Simulation summary

## orthorhombic HfAlGe (space group Cmcm, orthorhombic)
LAK results
enthalpy of formation: -0.37 eV per atom